We ran r²SCAN on the Co 2p core level of Co3N [P6322] (reference: CoTe2, in space group 164) and found that its E$_B$ referred to the Fermi level is 778.28 eV, its BE shift is 0.22 eV, its initial-state core-level shift is 0.86 eV and its final-state relaxation component of ΔBE is -0.63 eV.